crystal; symmetry; system; method; remark; EA [eV]; expt.
Sr2HfTiO6; I4/m; (100) face, 5.6 Å film; GGA-PBE; -; 1.78; -
alpha-quartz SiO2; P3221; (0001) surface, 9.1 Å film; GGA-PBE; -; 4.55; SiO2 (amorphous): electron affinity 0.9 eV (300 K, approximate)
AgCuIn2S4; I-4; (100) face, 11.2 Å film; PBE+D3(BJ); -; 4.01; -
wolframite-type MgWO4; -; (010) face, 11.5 Å film; r2SCAN meta-GGA; -; 3.30; -
Zn3SO2; Cmc2_1; (110) face, 10.2 Å film; rev-vdW-DF2; -; 4.84; -
2H-SnS2; P-3m1; atomically thin sheet, 1 layer; RPBE+D3(BJ); -; 5.38; SnS2 (P-3m1): electron affinity 4.24 eV
RbTlO; P4/nmm; (100) face, 10.2 Å film; GGA-PBEsol; -; 2.79; -
NiPS3; C2/m; atomically thin sheet, 1 layer; r2SCAN+rVV10; not the ground state; 4.85; -
InGa3S4; -; atomically thin sheet; GGA-PBE; doubtful; 3.84; -
AlN; -; (110)-oriented slab, about 11 Å thick, with In for the outermost Al; HSE06@PBE; -; 3.95; -
Cd2ZnS2Se; P3m1; (11-20) face, 8.3 Å film; AM05; -; 3.86; -
ZrPtS2Se2; Pm; atomically thin sheet, 4 layers; GGA-PBE; doubtful; 4.88; -